InBAsSb (Pmm2) by r2SCAN+rVV10 → density of states N(E) averaged over approximately E_F ± 0.2 eV 0.448 states/eV per atom, average band velocity magnitude at E_F 6.989 10⁵ m/s
orthorhombic C2 Ga1 Mg1 P2 (Pmm2, No. 25) by PBEsol (remark: doubtful) → density of states N(E) averaged over approximately E_F ± 0.2 eV 0.279 states/eV per atom
B2 NiTi by PBEsol → density of states N(E) averaged over approximately E_F ± 0.2 eV 1.357 states/eV per atom, average band velocity magnitude at E_F 3.484 10⁵ m/s
monoclinic N5 Nb4 Ta1 (C2/m, No. 12), at 5 GPa by r2SCAN → density of states N(E) averaged over approximately E_F ± 0.2 eV 0.340 states/eV per atom
W (Im-3m) by r2SCAN → density of states N(E) averaged over approximately E_F ± 0.2 eV 0.390 states/eV per atom, average band velocity magnitude at E_F 8.678 10⁵ m/s
hexagonal Mo3 N4 W1 (P-6m2, No. 187) by PBE → density of states N(E) averaged over approximately E_F ± 0.2 eV 0.368 states/eV per atom, shear modulus (VRH average) 213.9 GPa, Young's modulus E in the Hill approximation 533.5 GPa, second-order elastic constant C11 609.1 GPa, second-order elastic constant C12 215.0 GPa, second-order elastic constant C13 198.0 GPa
Hf2CSn MAX phase by SCAN → density of states N(E) averaged over approximately E_F ± 0.2 eV 0.349 states/eV per atom
Hf1 Nb1 S4, two-dimensional crystal by PBE → density of states N(E) averaged over approximately E_F ± 0.2 eV 0.410 states/eV per atom